compound	space group	lab value	method	remark	result
cobalt silver tin germanide CoAgSnGe2	Pmmn, no. 59	-	r²SCAN	-	D_calc 8.14 g/cm^3; formation energy with respect to competing phases 92 meV atom⁻¹; E_coh per atom 3.67 eV per atom; N(EF) 0.40 per eV per atom
Ga(C2N3)(CN2)	Pnma, no. 62	-	r2SCAN+rVV10	-	D_calc 2.18 g/cm^3; formation energy with respect to competing phases 340 meV atom⁻¹; E_coh per atom 5.41 eV per atom
AlCrGeSe5	Cm	-	r2SCAN+rVV10	-	largest atomic magnetic moment 2.91 μB; μ0M 0.00 T; E(lowest non-FM order) − E(FM) -3 meV per magnetic atom
NiMnTe3	R-3m	-	r2SCAN+rVV10	-	D_calc 6.95 g/cm^3; formation energy with respect to competing phases 28 meV atom⁻¹; E_coh per atom 3.52 eV per atom; N(EF) 0.36 per eV per atom
CoTa2S6	P-1	-	r2SCAN+rVV10	-	atomic volume 20 Å³/atom
KBaSb	F-43m	-	r²SCAN	-	relative energy of the ZrBeSi-type structure -40 meV atom⁻¹
MnGeN2	Pna2_1, no. 33	density 5.388 g/cm³ (MgGeN2 type, orthorhombic, calculated from unit cell)	r²SCAN	-	D_calc 5.46 g/cm^3; formation energy with respect to competing phases 7 meV atom⁻¹; E_coh per atom 4.57 eV per atom
BiSbSe4	C2/m, no. 12	-	r2SCAN+rVV10	-	D_calc 6.52 g/cm^3; E_coh per atom 2.96 eV per atom
scandium chromium fluoride ScCrF5	Pnma, no. 62	-	r2SCAN+U	-	ΔEf -3.6 eV per atom
osmium silicide Os2Si	Cmcm, no. 63	-	r²SCAN	-	ΔEf -0.1 eV per atom
Cd3IrO6	Ia-3	-	HSE06	-	theoretical band gap 1.5 eV
ordered Mg0.5Zn0.5GeAs1.5P0.5	P1, no. 1	-	r2SCAN+rVV10	-	elastic shear modulus 37 GPa; Young's modulus 93 GPa
Cu2SiO3(SeO3)	P21/c	-	HSE06+D3	-	theoretical band gap 3.9 eV
Ag2GeS3	Cmc21	-	G0W0 with the Wannier-Mott model (from r2SCAN)	with the binding by the Wannier-Mott model	lowest G₀W₀-BSE excitation energy at Q = 0 1.75 eV
ZrAg4As3	Cm	-	r2SCAN+rVV10	-	ΔEf -0.3 eV per atom
MnAu2Sn3 intermetallic	R3m, no. 160	-	r²SCAN	-	largest atomic magnetic moment 4.33 μB; μ0M 0.36 T; Fermi-level spin polarization magnitude 3 %; E(lowest non-FM order) − E(FM) 14 meV per magnetic atom